Computed values

With DFT-r2SCAN, we obtain for rhombohedral Ta5GeC4 (No. 166) (nonmagnetic calculation) a formation energy per atom of -0.57 eV per atom.
Calculations on orthorhombic AcScO3 (No. 62) (nonmagnetic calculation) with r²SCAN+U yield a formation energy per atom of -3.91 eV per atom.
With DFT-r2SCAN, we obtain for orthorhombic Cs2PtSn (No. 63) a formation energy per atom of -0.25 eV per atom.
Calculations on monoclinic SrPbO2 (No. 8) with r²SCAN+rVV10 yield a formation energy per atom of -2.07 eV per atom.
With DFT-r2SCAN, we obtain for trigonal ScTa4C3F (No. 164) a formation energy per atom of -1.29 eV per atom.
With DFT-r2SCAN, we obtain for tetragonal NaIr4CdGe4 (No. 123) a formation energy per atom of -0.27 eV per atom.
With r²SCAN+U, we obtain for monoclinic NaNiCo2O6 (No. 12) a formation energy per atom of -1.12 eV per atom.
With DFT-r2SCAN, we obtain for V3BC (P21/m) a formation energy per atom of -0.67 eV per atom.
Calculations on Lu2O2(CN2) (P-3m1) with DFT-r2SCAN yield a formation energy per atom of -2.36 eV per atom.
With DFT-r2SCAN, we obtain for SrCdGeS4 (Ama2) a formation energy per atom of -1.17 eV per atom.
Calculations on elpasolite Cs2NaLuBr6 (Fm-3m) with DFT-HSE06 yield a formation energy per atom of -2.00 eV per atom.
Calculations on trigonal YAgZn2Te4 (No. 156) with r²SCAN+rVV10 yield a formation energy per atom of -0.78 eV per atom.